Calculated properties

compound, case, functional, remark, transition-state energy (relative to the separated reactants) [eV], activation barrier (from the adsorbed state) [eV]
amorphous HfO2 surface with an OH density of 6.7 nm⁻², "reaction O-H* + ZrCp(NMe2)3 → O-Zr(C5H5)(NMe2)2* + HNMe2 (ZrCp(NMe2)3 = (cyclopentadienyl)tris(dimethylamido)zirconium) at a full inhibitor layer of (dimethylamino)trimethylsilane (bound by SiMe3(NMe2) + H* → SiC3H9* + C2H7N; 2.5 per nm²), less one molecule per cell,, in-plane cell area 1.19 nm²", HSE06-D3(BJ)//r2SCAN+rVV10, not checked against measurements; a higher saddle may lie on the way; an unconfirmed saddle; one patch of a glass that a learned potential made, -0.67, 0.64